Calculated properties

[DFT (PBEsol)] cubic tantalum nitride (TaN) [Fm3̄m], random distribution of C on the N sublattice, 12.0 defects per 100 lattice sites, i.e. 24% of the N sublattice (remark: the perfect host distorts too): typical dNN(C–C) = 3.09 angstrom, typical distance d(C–N) to the closest N atom = 3.00 angstrom, typical distance d(C–Ta) to the closest Ta atom = 2.14 angstrom, typical dNN(N–N) = 2.93 angstrom, typical distance d(N–Ta) to the closest Ta atom = 2.18 angstrom, typical dNN(Ta–Ta) = 2.92 angstrom
[DFT (PBEsol)] orthorhombic nickel monosilicide (NiSi) [Pnma], randomly distributed C interstitials, 6.2 per 100 host sites, initial site from a DFT search (remark: the interstitials may not be on their most stable site; a cell changed shape, which a film might not allow; not fully relaxed): typical dNN(C–C) = 4.10 angstrom, typical distance d(C–Ni) to the closest Ni atom = 1.92 angstrom, typical distance d(C–Si) to the closest Si atom = 1.83 angstrom, typical dNN(Ni–Ni) = 2.59 angstrom, typical distance d(Ni–Si) to the closest Si atom = 2.27 angstrom, typical dNN(Si–Si) = 2.64 angstrom
[DFT (PBEsol)] Cu₆₅C₃₅ (amorphous), melt-and-quench method (remark: some light atoms bonded to each other; not fully relaxed; a learned potential made the glass): C-to-closest-C separation (typ.) = 1.32 angstrom, characteristic distance from C to its nearest Cu neighbour = 1.95 angstrom, Cu-to-closest-Cu separation (typ.) = 2.43 angstrom
[DFT (PBEsol)] cubic cobalt monosilicide (CoSi) [P2₁3], randomly distributed C interstitials, N_defects/N_sites = 6.2/100 (remark: the interstitials may not be on their most stable site; a cell changed shape, which a film might not allow; not fully relaxed): typical dNN(C–C) = 2.82 angstrom, typical distance d(C–Co) to the closest Co atom = 1.89 angstrom, typical distance d(C–Si) to the closest Si atom = 1.89 angstrom, typical dNN(Co–Co) = 2.64 angstrom, typical distance d(Co–Si) to the closest Si atom = 2.29 angstrom, typical dNN(Si–Si) = 2.65 angstrom
[DFT (PBEsol)] hexagonal cobalt (Co) [P6₃/mmc], randomly distributed C interstitials, concentration of 12.0 per 100 lattice sites, magnetic moments initialized parallel: typical dNN(C–C) = 2.70 angstrom, typical distance d(C–Co) to the closest Co atom = 1.82 angstrom, typical dNN(Co–Co) = 2.41 angstrom
[DFT (PBEsol)] tetragonal tungsten disilicide (WSi₂) [I4/mmm], randomly distributed C interstitials, N_defects/N_sites = 3.2/100 (remark: the interstitials may not be on their most stable site): typical dNN(C–C) = 4.01 angstrom, typical distance d(C–W) to the closest W atom = 2.04 angstrom, typical distance d(C–Si) to the closest Si atom = 1.84 angstrom, typical dNN(W–W) = 3.18 angstrom, typical distance d(W–Si) to the closest Si atom = 2.58 angstrom, typical dNN(Si–Si) = 2.59 angstrom
[DFT (PBEsol)] TaC (amorphous), melt-and-quench method (remark: some light atoms bonded to each other; a learned potential made the glass): C-to-closest-C separation (typ.) = 2.59 angstrom, characteristic distance from C to its nearest Ta neighbour = 2.12 angstrom, Ta-to-closest-Ta separation (typ.) = 2.87 angstrom
[DFT (PBEsol)] cubic ruthenium aluminide (RuAl) [Pm3̄m], randomly distributed C interstitials, N_defects/N_sites = 11.8/100: typical dNN(C–C) = 3.58 angstrom, typical distance d(C–Al) to the closest Al atom = 1.93 angstrom, typical distance d(C–Ru) to the closest Ru atom = 2.03 angstrom, typical dNN(Al–Al) = 2.71 angstrom, typical distance d(Al–Ru) to the closest Ru atom = 2.52 angstrom, typical dNN(Ru–Ru) = 2.92 angstrom
[DFT (PBEsol)] cubic iridium (Ir) [Fm3̄m], randomly distributed C interstitials, N_defects/N_sites = 5.8/100: typical dNN(C–C) = 3.59 angstrom, typical distance d(C–Ir) to the closest Ir atom = 2.02 angstrom, typical dNN(Ir–Ir) = 2.66 angstrom
[DFT (PBEsol)] cubic tantalum (Ta) [Im3̄m], randomly distributed C interstitials, N_defects/N_sites = 12.0/100: typical dNN(C–C) = 3.72 angstrom, typical distance d(C–Ta) to the closest Ta atom = 2.04 angstrom, typical dNN(Ta–Ta) = 2.76 angstrom
[DFT (PBEsol)] cubic titanium nitride (TiN) [Fm3̄m], random distribution of C on the N sublattice, 5.8 defects per 100 lattice sites, i.e. 12% of the N sublattice: typical dNN(C–C) = 2.99 angstrom, typical distance d(C–N) to the closest N atom = 2.98 angstrom, typical distance d(C–Ti) to the closest Ti atom = 2.09 angstrom, typical dNN(N–N) = 2.97 angstrom, typical distance d(N–Ti) to the closest Ti atom = 2.10 angstrom, typical dNN(Ti–Ti) = 2.97 angstrom
[DFT (PBEsol)] cubic nickel monoaluminide (NiAl) [Pm3̄m], randomly distributed C interstitials, 6.1 per 100 host sites, initial site from a DFT search (remark: the interstitials may not be on their most stable site; many interstitials left their starting site; a cell changed shape, which a film might not allow; not fully relaxed): typical dNN(C–C) = 3.15 angstrom, typical distance d(C–Al) to the closest Al atom = 1.93 angstrom, typical distance d(C–Ni) to the closest Ni atom = 1.93 angstrom, typical dNN(Al–Al) = 2.75 angstrom, typical distance d(Al–Ni) to the closest Ni atom = 2.43 angstrom, typical dNN(Ni–Ni) = 2.72 angstrom